formula  system  functional  remark  electronic energy of the doublet relative to the quartet [eV]
gaseous CoCp(PF3)⁺  quartet, cation of: (cyclopentadienyl)(trifluorophosphine)cobalt  ωB97M-V//ωB97X-D3(BJ)  the doublet is spin-contaminated, so the true gap may differ much; a ground state's spin is unsure  0.19